At the r2SCAN+rVV10 level, a top Zr atom (originally bonded to 6 O) carrying 3 dmae (the surface has 3 H on its O atoms; dmae = 2-dimethylaminoethoxide) on bare monoclinic ZrO2(-111) (1.33 nm² cell) (remark: a state may be metastable; crowded by its periodic images) shows a Bader partial charge on the zirconium atom of 2.69 e, a total net charge on the ligands (Bader) of -2.05 e, a Δz of the Zr atom (positive outward) of 0.14 angstrom, a minimum bond length of the Zr atom to the surface of 2.05 angstrom and a residual coordination number of the Zr atom to the surface of 4.

At the rev-vdW-DF2 level, SiH₃* on Si-terminated Mo₃Si(110) precovered with 17.7 Si*/nm² (A = 1.35 nm²) (remark: the search may have missed a lower arrangement of the layer) shows a net charge of the adsorbed species by Bader analysis of 0.12 e, a Δφ on adsorption of -0.11 eV and a highest harmonic vibrational frequency of the adsorbate of 2167 cm⁻¹.

At the optB88-vdW//rev-vdW-DF2 level, HCOO adsorbed on the Mo(110) surface precovered with 1.7 × 10^14 C₆H₆/cm² (A = 1.75 nm²) (remark: the same calculation in rev-vdW-DF2 missed its lab check on clean surfaces) shows a formation energy referenced to gas-phase H₂O, CH₄ and H₂ of -0.29 eV.

According to rev-vdW-DF2, amidinate ligand loss Al(Me-amd)Cl₂* → AlCl₂* + Me-amd* on mixed Al/Ru-terminated RuAl(110) (Me-amd: N,N'-dimethylacetamidinate) has an Al-N bond length in the transition state (breaking bond) of 2.61 angstrom, an imaginary frequency of the transition state (magnitude, rigid slab) of 8 cm⁻¹, a net charge on the adsorbate at the saddle point (Bader partitioning) of -0.67 e and an E_ZPE(TS) − E_ZPE(IS) of -0.02 eV.

At the HSE06 on r2SCAN geometries level, InGaZnO4 (R3m) with Ce on 11.1% of the Zn sites (1.4×10²¹ cm⁻³) (crystal with Ga and Zn in separate layers, periodic array of neutral dopants, at the undoped r2SCAN lattice, no spin-orbit coupling) (remark: not checked against measurements) shows a calculated mean energy of the majority-spin Ce f level in the gap (above the valence band edge) of 2.81 eV, a calculated bottom of the majority-spin Ce f level in the gap (above the valence band edge) of 2.80 eV, a calculated top of the majority-spin Ce f level in the gap (above the valence band edge) of 2.81 eV, a filling of the majority-spin Ce f level in the gap of 100 % and a share on Ce of the majority-spin Ce f level in the gap of 98 %.

At the r2SCAN meta-GGA level, a vacancy–H defect pair (v_O–Hᵢ) in antiferrodistortive O₃SrTi (charge +1, Cs but nearly C2v symmetry, local vibrational mode: the highest of 3) (remark: the perfect host has unstable modes in r2SCAN; the H fills the vacancy; rough, as the stretch pulls hard on its neighbours) shows a ν_harm of 1269 cm⁻¹, a harmonic wavenumber for a supercell of 70 lattice sites with single-k-point sampling of 1263 cm⁻¹ and a harmonic vibrational frequency of the deuterated defect (H → D) of 937 cm⁻¹.

According to HSE06 ΔSCF on r2SCAN geometries, an O atom (of a hydroxyl; neighbours Ga at 1.90 Å (which has 4 O), Zn at 2.20 Å (4 O), In at 2.34 Å (6 O); H at 0.979 Å; 0.98 Å from the defect) at two interstitial H from a split H2 (charge 0; as one H on metal and a hydroxyl; the metals nearest to either H are Zn at 1.6 Å, Zn at 1.9 Å, Ga at 2.3 Å, Zn at 2.5 Å and In at 2.7 Å) in amorphous In-Ga-Zn-O (In:Ga:Zn = 3:1:2) (remark: a learned potential made the glass; includes a lasting rearrangement of the glass) has a ΔEB(O 1s) with respect to the pristine-film O average of 2.50 eV.

At the BEEF-vdW on rev-vdW-DF2 geometries level, an ordered monolayer of the aminosilane C10H17NSi (O-H* + R-SiMe2(NMe2) → O-SiMe2R* + HNMe2, R = phenyl) on hydroxylated rutile SnO2(110), with 4.7 terminal OH and 4.7 bridging OH per nm² (3.11 × 10¹⁴ molecules/cm², 2 per cell) (remark: this kind of calculation missed its lab check; sensitive to the slab's thickness; such changes were mostly too negative) shows a ΔΦ (vacuum level shift, no band bending) of -0.33 eV.

At the HSE06 ΔSCF on r2SCAN+rVV10 geometries level, a C atom (in C12H29N3Ta; bonded to 3 H and C; one of 7 alike) of the adsorbed product of the step N-H* + Ta(NtBu)(NEt2)3 → N-Ta(NtBu)(NEt2)2* + HNEt2 on NH₂- and NH-covered beta-phase Si₃N₄(0001) (6.0 and 6.0 per nm², respectively) (coverage = 0.67/nm2) (remark: its lab check passed, but had no case like this; the product may have lower forms) shows a C 1s BE (vs. E_vac of the adsorbate-free surface, one-point calibration to experiment) of 289.03 eV.

According to r2SCAN molecular dynamics, the recoil ejection of H from the surface of Si(110), with one H on each top Si atom, then modified (added H: 6.4 per nm²) (kick along the outward normal to the H atom, which has 1 H-Si bond to the surface and is outermost, 1.25 nm² cell at 0 K, one trajectory after a recoil of 4.058 eV) has a maximum restoring force on the H atom of 3.09 eV/Å, an upward shift of the hydrogen atom where the force is largest of 0.62 angstrom, a trajectory angle to the surface normal upon detachment of the hydrogen of 29 deg, an in-plane kinetic energy of H on leaving the surface of 0.06 eV, a kinetic energy in the slab upon escape of the hydrogen atom of 0.07 eV and a largest substrate-atom displacement u_max at the instant the emitted H gets clear of 0.21 angstrom.

At the HSE06 at r2SCAN's lattice level, an In–Be defect pair (In_Ga–Beᵢ) in wurtzite GaN (charge +2, Cs symmetry, local vibrational mode: the highest of 5, mainly a stretch of N-Be) shows a ν_harm of 911 cm⁻¹.

According to RPBE, a Si dangling bond (backed by two Si and one O) near the interface of HfSiO4 on Si(001) (0.7 Å into the Si from interface 1, the upper (001) face of Si against HfSiO4, total charge 0, reaction: Si• + H2O → Si-OH + H) (remark: one path at one site in one model; the released atom ends up bonded, not free; not checked against measurements) has a ΔEFS vs. DB⁰ + H₂O(g) of 0.02 eV.

At the r2SCAN+rVV10 level, the band of the O-H stretch of hydrogen-bonded OH bonded to two Zn (the lower in wavenumber of 2 such; one mode per cell) at the reacting site after the step O-MoO2Cl* + H2O → O-MoO2(OH)* + HCl (earlier: MoO2Cl2 binds at O-H and loses Cl as HCl) on amorphous InGaZnO4 with 6.9 OH per nm² (1.2 nm² cell) (remark: such values missed their lab check in r2SCAN+rVV10; one small patch, and a learned potential made the glass; the product may have lower forms; rough for a hydrogen-bonded group) shows an anharmonic wavenumber ν̃_anh (Morse approximation) of 3372 cm⁻¹.

At the LAK on r2SCAN geometries level, a Ga atom (with a share of the trapped electrons; neighbours O at 1.91, 1.93 and 1.98 Å; nearest metal Zn at 2.42 Å; 1.71 Å from the defect) at an O vacancy with one H 2.0 Å away (charge -1; as H on metal; the missing O was bonded to 1 In, 1 Ga and 1 Zn; the metals nearest to the vacant site are Zn at 1.6 Å, Ga at 1.7 Å, In at 2.3 Å, Zn at 3.4 Å and In at 3.4 Å) in amorphous In-Ga-Zn-O (In:Ga:Zn = 5:1:6) (remark: such values missed their lab check; a learned potential made the glass; it may ionize in a larger cell; metals trap two of the electrons, and in HSE06 such forms are almost never as stable as charge +1) shows a ⁷¹Ga quadrupole coupling constant (C_Q) of -24.2 MHz and a quadrupolar asymmetry of 0.73.

At the r2SCAN meta-GGA level, rs-AlN with 16.7 cation% Be and 16.7 cation% Ti (fully relaxed, single Al₃₂Be₈Ti₈N₄₈ SQS) (remark: the same calculation in r2SCAN+rVV10 missed its lab check) shows a relative energy (wurtzite phase = 0) of 261.0 meV per formula unit.

At the LC-ωPBE-D3(BJ)/SMD//B3LYP-D4 level, the cleavage of the Sn–O bond by aqueous H₂PO₄⁻ in the Sn(OH)₃-OSn(OH)₃ cluster model of SnO₂ (with 3 extra explicit water molecules and 1 M etchant, route where the new group first attaches to the metal) (remark: this method missed its lab check; the change with temperature is unreliable; rough, as its top isn't a saddle; the metal has fewer neighbors than in many solids, so may react far more easily than its film; the metal may hold too few waters; ωB97M-V's barriers on metals are below measured ones; forms with a further bridge, which can be much lower, were left out) shows a base-10 logarithm of the per-bond Eyring rate in s⁻¹ at 80 °C and an etchant concentration of 1 mol L⁻¹ of 6.8 and a base-10 logarithm of the per-bond Eyring rate in s⁻¹ at 160 °C and an etchant concentration of 1 mol L⁻¹ of 8.0.